First-principles data

[r2SCAN+SOC] Be₂MgS₃ [#9], n-type carriers: thermopower at 300 K for a doping level of 1e+18 cm⁻³ = -380 uV/K, thermopower at 300 K for a doping level of 1e+19 cm⁻³ = -191 uV/K, thermopower at 300 K for a doping level of 1e+20 cm⁻³ = -62 uV/K
[r2SCAN] high-temperature clinoenstatite (MgSiO₃) [#15], temp. 300 K: cubic-to-harmonic force ratio in percent at classical thermal displacements = 13, 100 × τ_4ph⁻¹/τ_total⁻¹ for heat-carrying modes = 7, coherences' conductivity κ_C as a percentage of total lattice thermal conductivity = 7